compound	symmetry	functional	calculated band gap [eV]
copper(I) dicyanamide	Cmcm, No. 63	M11	8.85